First-principles data

| crystal | system | method | remark | Zn 1s BE shift (initial state only) vs. mean Zn BE of the defect-free film [eV] | initial-state Zn 1s core-level shift (CLS) from the same atom's binding energy in the pristine structure [eV] |
|---|---|---|---|---|---|
| amorphous gallium-zinc oxide (1:2 Ga:Zn) | Zn atom (bonded to 4 O; 2.43 Å from the defect) at interstitial H (charge -1; as a hydroxyl; nearest metals Zn at 2.2 Å, Zn at 2.4 Å, Zn at 2.4 Å, Zn at 2.5 Å and Zn at 2.6 Å) | r2SCAN meta-GGA | not checked against measurements; a learned potential made the glass; metals trap two of the electrons, and in HSE06 such forms are almost never as stable as charge +1; includes a lasting rearrangement of the glass; without the cell's charged background, about 0.2 eV higher per unit of positive charge; with the core hole its sign may differ | 0.01 | 0.03 |
| amorphous gallium-zinc oxide (1:5 Ga:Zn) | Zn atom (bonded to 5 O; 3.42 Å from the defect) at interstitial H (charge +1; as a hydroxyl; nearest metals Zn at 2.5 Å, Zn at 2.5 Å, Zn at 2.6 Å, Zn at 2.8 Å and Zn at 2.9 Å) | r2SCAN meta-GGA | not checked against measurements; a learned potential made the glass; includes a lasting rearrangement of the glass; without the cell's charged background, about 0.2 eV higher per unit of positive charge; with the core hole its sign may differ | 0.25 | 0.20 |